DFT results

compound  case  method  work function [eV]
Ta  (110) slab, ~14 Å thick, outermost Ta replaced by Au  DFT-PBEsol  4.47